{"formula": "Ca₂GeS₄", "sg": "No. 70", "case": "(001) facet, 7.5 Å film", "xc": "HSE06", "mean distance to the nearest neighbour [Å]": 2.380, "distance between the film's outermost nuclei [Å]": 6.154, "shortest distance between two atoms [Å]": 2.206}
{"formula": "ordered GaP₀.₄As₀.₂Sb₀.₄", "sg": "No. 44", "case": "(010) facet, 8.1 Å film", "xc": "HSE06", "mean distance to the nearest neighbour [Å]": 2.434, "distance between the film's outermost nuclei [Å]": 7.201, "shortest distance between two atoms [Å]": 2.333}
{"formula": "TaWN₂", "sg": "No. 36", "case": "(010) facet, 8.7 Å film", "xc": "r²SCAN", "mean distance to the nearest neighbour [Å]": 2.134, "distance between the film's outermost nuclei [Å]": 7.077, "shortest distance between two atoms [Å]": 2.058}
{"formula": "Ag2S", "sg": "P212121", "case": "(001) surface, 3.5 Å film", "xc": "r²SCAN", "mean distance to the nearest neighbour [Å]": 2.447, "distance between the film's outermost nuclei [Å]": 2.254, "shortest distance between two atoms [Å]": 2.425}
{"formula": "SrPS4", "sg": "P-1", "case": "(110) surface, 10.8 Å film", "xc": "HSE06", "mean distance to the nearest neighbour [Å]": 2.194, "distance between the film's outermost nuclei [Å]": 8.820, "shortest distance between two atoms [Å]": 2.000}
{"formula": "IrRh", "sg": "No. 59", "case": "(110) facet, 8.8 Å film", "xc": "r²SCAN", "mean distance to the nearest neighbour [Å]": 2.658, "distance between the film's outermost nuclei [Å]": 6.568, "shortest distance between two atoms [Å]": 2.642}
{"formula": "SrAuAg", "sg": "No. 187", "case": "(112̄0) facet, 7.1 Å film", "xc": "r²SCAN", "mean distance to the nearest neighbour [Å]": 2.898, "distance between the film's outermost nuclei [Å]": 4.845, "shortest distance between two atoms [Å]": 2.709}
{"formula": "YCu2Ga2", "sg": "P4/nmm", "case": "(100) surface, 8.1 Å film", "xc": "r²SCAN", "mean distance to the nearest neighbour [Å]": 2.531, "distance between the film's outermost nuclei [Å]": 6.505, "shortest distance between two atoms [Å]": 2.342}
{"formula": "CaLaPd₄Ge₂", "sg": "No. 187", "case": "(112̄0) facet, 4.3 Å film", "xc": "r²SCAN", "mean distance to the nearest neighbour [Å]": 2.533, "distance between the film's outermost nuclei [Å]": 2.452, "shortest distance between two atoms [Å]": 2.435}
{"formula": "Janus SnSSe", "sg": "No. 156", "case": "2D slab, 1 layer", "xc": "r2SCAN+D3(BJ)", "mean distance to the nearest neighbour [Å]": 2.627, "height between the outermost atoms [Å]": 3.042, "lattice constant a [Å]": 3.740}
{"formula": "Lu₂Ni₂In", "case": "thin (100)-oriented layer, about 7 Å thick, with Sc for the outermost Lu", "xc": "PBEsol", "mean distance to the nearest neighbour [Å]": 2.552, "height between the outermost atoms [Å]": 5.546, "distance from a replaced site to the nearest atom of the rest of the film [Å]": 2.484}
{"formula": "WSiC₂", "sg": "No. 160", "case": "(112̄0) facet, 4.6 Å film", "xc": "r²SCAN", "mean distance to the nearest neighbour [Å]": 1.866, "distance between the film's outermost nuclei [Å]": 3.285, "shortest distance between two atoms [Å]": 1.795}
{"formula": "Nb₂Ti₃C₅", "sg": "No. 12", "case": "(100) facet, 8.9 Å film", "xc": "r²SCAN", "mean distance to the nearest neighbour [Å]": 2.069, "distance between the film's outermost nuclei [Å]": 7.691, "shortest distance between two atoms [Å]": 1.995}
{"formula": "BaCu2In", "sg": "R-3m", "case": "(11-20) surface, 6.7 Å film", "xc": "r²SCAN", "mean distance to the nearest neighbour [Å]": 2.736, "distance between the film's outermost nuclei [Å]": 5.014, "shortest distance between two atoms [Å]": 2.537}
{"formula": "Au6Ag5Ge", "sg": "C2/m", "case": "(010) surface, 4.3 Å film", "xc": "r²SCAN", "mean distance to the nearest neighbour [Å]": 2.818, "distance between the film's outermost nuclei [Å]": 2.822, "shortest distance between two atoms [Å]": 2.786}
{"formula": "Hf₄RuZn₃", "sg": "No. 123", "case": "(110) facet, 9.2 Å film", "xc": "r²SCAN", "mean distance to the nearest neighbour [Å]": 2.773, "distance between the film's outermost nuclei [Å]": 7.177, "shortest distance between two atoms [Å]": 2.630}
{"formula": "V₅Cr₃", "case": "thin (110)-oriented layer, about 8 Å thick, with Fe for the outermost Cr", "xc": "PBEsol", "mean distance to the nearest neighbour [Å]": 2.353, "height between the outermost atoms [Å]": 5.986, "distance from a replaced site to the nearest atom of the rest of the film [Å]": 2.312}
{"formula": "MnGe₂", "sg": "No. 140", "case": "(101) facet, 13.2 Å film", "xc": "r²SCAN", "mean distance to the nearest neighbour [Å]": 2.509, "distance between the film's outermost nuclei [Å]": 12.01, "shortest distance between two atoms [Å]": 2.437}
{"formula": "RuRh₂", "sg": "No. 139", "case": "(001) facet, 17.0 Å film", "xc": "r²SCAN", "mean distance to the nearest neighbour [Å]": 2.633, "distance between the film's outermost nuclei [Å]": 14.99, "shortest distance between two atoms [Å]": 2.605}
{"formula": "MgZrZn₂", "case": "thin (110)-oriented layer, about 9 Å thick, with In for the outermost Mg", "xc": "PBEsol", "mean distance to the nearest neighbour [Å]": 2.805, "height between the outermost atoms [Å]": 7.122, "distance from a replaced site to the nearest atom of the rest of the film [Å]": 2.819}
{"formula": "LaBiO₄", "sg": "No. 15", "case": "(001) facet, 4.1 Å film", "xc": "HSE06", "mean distance to the nearest neighbour [Å]": 2.128, "distance between the film's outermost nuclei [Å]": 2.435, "shortest distance between two atoms [Å]": 2.064}
{"formula": "Rb₂AgNbS₄", "sg": "No. 70", "case": "(010) facet, 10.1 Å film", "xc": "HSE06", "mean distance to the nearest neighbour [Å]": 2.562, "distance between the film's outermost nuclei [Å]": 9.319, "shortest distance between two atoms [Å]": 2.267}
{"formula": "Cs₂Al₂P₂S", "sg": "No. 12", "case": "(010) facet, 9.9 Å film", "xc": "HSE06", "mean distance to the nearest neighbour [Å]": 2.613, "distance between the film's outermost nuclei [Å]": 9.008, "shortest distance between two atoms [Å]": 2.237}
{"formula": "Au₂Cu₈Ge", "case": "thin (100)-oriented layer, about 13 Å thick (on the ordered crystal's own axes), with Pt for the outermost Au", "xc": "PBEsol", "mean distance to the nearest neighbour [Å]": 2.515, "height between the outermost atoms [Å]": 10.38, "distance from a replaced site to the nearest atom of the rest of the film [Å]": 2.509}